Computed values

Q: What does SevenNet-l3i5 (machine-learned potential) give for MnZnOS (space group P3m1) (-0.75% [0001] uniaxial strain)?
A: The frequency of the lowest Γ-point optical mode (negative values denote imaginary frequencies) is 78.10 1/cm.

Task: estimate the PBEsol result for Al3PAs2 (space group P3m1) (under an applied pressure of 1 GPa) (remark: without LO-TO splitting).
Answer: highest phonon wavenumber at q = 0 (without LO–TO splitting) 432 1/cm

Q: What does PBEsol give for a sheet of NiBr2 (remark: without LO-TO splitting)?
A: The highest phonon wavenumber at q = 0 (without LO–TO splitting) is 215 1/cm.

Q: What does PBEsol give for Ta2AgCu3 (space group P3m1)?
A: The E_form is 0.23 eV per atom.

Q: What does PBE+D3(BJ) give for PtSeTe (space group P3m1) (P3m1 chemical order, 100% hetero-pairs)?
A: The calculated bandgap energy is 0.00 eV.

Task: estimate the PBEsol result for FeRu (space group P4/mmm) (remark: doubtful; without LO-TO splitting).
Answer: highest phonon wavenumber at q = 0 (without LO–TO splitting) 165 1/cm

Q: What does r²SCAN give for In3Ge (space group Fm-3m)?
A: The calculated bandgap energy is 0.00 eV.

Q: What does HSE06@PBE give for LiBiI4 (space group Imma) (under biaxial strain of +0.5% in the (001) plane)?
A: The calculated bandgap energy is 2.32 eV.